Calculated properties

r2SCAN run on Co₂CuTi₃ (P4/mmm), -3% biaxial strain in the (001) plane finished: magnetic moment per atom = 0.17 μ_B/atom
PBEsol+DMFT run on GaMnSn (I4mm), on the lattice of MnAlSn finished: theoretical band gap = 0.00 eV
r2SCAN run on Hg2Zn3SSe4 (R3m), +1.2% biaxial strain in the (11-20) plane finished: E(ε) − E(0) = 2.286 meV/atom, mean in-plane stress (negative in compression) = 1.237 GPa
HSE06 run on CaHfO₆PbZr (Cm) finished: theoretical band gap = 4.45 eV
DD-r²SCANH run on AgSSeY (R3̄m) finished: theoretical minimum direct band gap = 2.811 eV
SOGGA run on sodium tetrathiotantalate (Na₃TaS₄) (P4̄3m) finished: cell volume per atom = 40.4 Å3/atom
LDA run on Au₂Y (I4/mmm), on the lattice of HfAu2 finished: bulk modulus = 220 GPa
optB88-vdW run on P₂ScTi₂Zr (I4mm) finished: formation energy per atom = -1.20 eV atom⁻¹